{"compound": "ordered ScAs0.5P0.5", "space_group": "P63/mmc", "method": "r2SCAN meta-GGA", "unscreened Drude plasma energy [eV]": 2.36, "minimum unscreened plasma energy over polarizations [eV]": 2.08, "lowest plasmon energy ħω_pl [eV]": 17.42, "percentage of solar radiation absorbed by an opaque slab [%]": 59, "luminous transmittance T_lum for a 10 nm thin film [%]": 33, "hyperbolic spectral bandwidth Δ(ħω) [eV]": 0.00}
{"compound": "Zn3PtNb12", "space_group": "Pmmm", "method": "r2SCAN meta-GGA", "unscreened Drude plasma energy [eV]": 3.21, "minimum unscreened plasma energy over polarizations [eV]": 2.58, "lowest plasmon energy ħω_pl [eV]": 18.94, "Q_LSP (−ε′/ε″) at 633 nm": 0.23, "percentage of solar radiation absorbed by an opaque slab [%]": 32, "luminous transmittance T_lum for a 10 nm thin film [%]": 16}
{"compound": "In7Rh4Y3", "space_group": "C2/m", "method": "r2SCAN meta-GGA", "unscreened Drude plasma energy [eV]": 3.52, "minimum unscreened plasma energy over polarizations [eV]": 2.44, "lowest plasmon energy ħω_pl [eV]": 12.47, "Q_LSP (−ε′/ε″) at 633 nm": 0.33, "percentage of solar radiation absorbed by an opaque slab [%]": 37, "luminous transmittance T_lum for a 10 nm thin film [%]": 27}
{"compound": "PdZr2Si2", "space_group": "C2/m", "method": "r2SCAN meta-GGA", "unscreened Drude plasma energy [eV]": 2.79, "minimum unscreened plasma energy over polarizations [eV]": 2.43, "lowest plasmon energy ħω_pl [eV]": 17.50, "percentage of solar radiation absorbed by an opaque slab [%]": 47, "luminous transmittance T_lum for a 10 nm thin film [%]": 25, "hyperbolic spectral bandwidth Δ(ħω) [eV]": 0.00}
{"compound": "ZnPt4La", "space_group": "F-43m", "method": "r2SCAN meta-GGA", "unscreened Drude plasma energy [eV]": 3.96, "lowest plasmon energy ħω_pl [eV]": 10.81, "percentage of solar radiation absorbed by an opaque slab [%]": 43, "luminous transmittance T_lum for a 10 nm thin film [%]": 19, "mean imaginary dielectric constant ε₂ due to interband transitions at wavelengths of 800 to 2500 nm": 35}
{"compound": "PtNi2Fe", "space_group": "P4/mmm", "method": "r2SCAN meta-GGA", "unscreened Drude plasma energy [eV]": 5.86, "Q_LSP (−ε′/ε″) at 633 nm": 0.28, "percentage of solar radiation absorbed by an opaque slab [%]": 32, "luminous transmittance T_lum for a 10 nm thin film [%]": 13, "hyperbolic spectral bandwidth Δ(ħω) [eV]": 0.00, "mean imaginary dielectric constant ε₂ due to interband transitions at wavelengths of 800 to 2500 nm": 40}
{"compound": "Mg4Cu3", "space_group": "I4/mmm", "method": "r2SCAN meta-GGA", "unscreened Drude plasma energy [eV]": 7.32, "minimum unscreened plasma energy over polarizations [eV]": 7.04, "lowest plasmon energy ħω_pl [eV]": 11.73, "Q_LSP (−ε′/ε″) at 633 nm": 1.2, "percentage of solar radiation absorbed by an opaque slab [%]": 21, "luminous transmittance T_lum for a 10 nm thin film [%]": 22}
{"compound": "Y8NSe4S3", "space_group": "R-3m", "method": "r2SCAN meta-GGA", "unscreened Drude plasma energy [eV]": 2.85, "minimum unscreened plasma energy over polarizations [eV]": 2.27, "lowest plasmon energy ħω_pl [eV]": 17.19, "Q_LSP (−ε′/ε″) at 633 nm": 0.66, "percentage of solar radiation absorbed by an opaque slab [%]": 46, "luminous transmittance T_lum for a 10 nm thin film [%]": 58}
{"compound": "B2 ScCd", "space_group": "Pm-3m", "method": "r2SCAN meta-GGA", "unscreened Drude plasma energy [eV]": 4.41, "lowest plasmon energy ħω_pl [eV]": 12.07, "percentage of solar radiation absorbed by an opaque slab [%]": 49, "luminous transmittance T_lum for a 10 nm thin film [%]": 32, "mean imaginary dielectric constant ε₂ due to interband transitions at wavelengths of 800 to 2500 nm": 12}
{"compound": "GaNb3Si", "space_group": "Cmmm", "method": "r2SCAN meta-GGA", "unscreened Drude plasma energy [eV]": 3.04, "minimum unscreened plasma energy over polarizations [eV]": 2.88, "lowest plasmon energy ħω_pl [eV]": 19.52, "percentage of solar radiation absorbed by an opaque slab [%]": 45, "luminous transmittance T_lum for a 10 nm thin film [%]": 23, "hyperbolic spectral bandwidth Δ(ħω) [eV]": 0.00}
{"compound": "PdZr2Se6", "space_group": "C2/m", "method": "r2SCAN+rVV10", "unscreened Drude plasma energy [eV]": 2.29, "minimum unscreened plasma energy over polarizations [eV]": 0.37, "lowest plasmon energy ħω_pl [eV]": 19.30, "percentage of solar radiation absorbed by an opaque slab [%]": 63, "luminous transmittance T_lum for a 10 nm thin film [%]": 39, "hyperbolic spectral bandwidth Δ(ħω) [eV]": 0.48}
{"compound": "LaCoGa", "space_group": "P21/c", "method": "r2SCAN meta-GGA", "unscreened Drude plasma energy [eV]": 2.08, "minimum unscreened plasma energy over polarizations [eV]": 1.82, "lowest plasmon energy ħω_pl [eV]": 13.14, "percentage of solar radiation absorbed by an opaque slab [%]": 49, "luminous transmittance T_lum for a 10 nm thin film [%]": 23, "hyperbolic spectral bandwidth Δ(ħω) [eV]": 0.00}
{"compound": "AlMg11Sr", "space_group": "C2/m", "method": "r2SCAN meta-GGA", "unscreened Drude plasma energy [eV]": 4.47, "minimum unscreened plasma energy over polarizations [eV]": 4.05, "lowest plasmon energy ħω_pl [eV]": 10.81, "Q_LSP (−ε′/ε″) at 633 nm": 1.6, "percentage of solar radiation absorbed by an opaque slab [%]": 18, "luminous transmittance T_lum for a 10 nm thin film [%]": 22}
{"compound": "ZnCu2Zr", "space_group": "P63/mmc", "method": "r2SCAN meta-GGA", "unscreened Drude plasma energy [eV]": 4.10, "minimum unscreened plasma energy over polarizations [eV]": 3.43, "lowest plasmon energy ħω_pl [eV]": 14.25, "percentage of solar radiation absorbed by an opaque slab [%]": 47, "luminous transmittance T_lum for a 10 nm thin film [%]": 25, "hyperbolic spectral bandwidth Δ(ħω) [eV]": 0.00}
{"compound": "Zn3RuZr4", "space_group": "P4/mmm", "method": "r2SCAN meta-GGA", "unscreened Drude plasma energy [eV]": 2.25, "minimum unscreened plasma energy over polarizations [eV]": 2.16, "lowest plasmon energy ħω_pl [eV]": 14.99, "percentage of solar radiation absorbed by an opaque slab [%]": 44, "luminous transmittance T_lum for a 10 nm thin film [%]": 19, "hyperbolic spectral bandwidth Δ(ħω) [eV]": 0.00}
{"compound": "SnRh2Zr2", "space_group": "P4/mbm", "method": "r2SCAN meta-GGA", "unscreened Drude plasma energy [eV]": 3.38, "minimum unscreened plasma energy over polarizations [eV]": 2.74, "lowest plasmon energy ħω_pl [eV]": 15.37, "percentage of solar radiation absorbed by an opaque slab [%]": 41, "luminous transmittance T_lum for a 10 nm thin film [%]": 21, "hyperbolic spectral bandwidth Δ(ħω) [eV]": 0.00}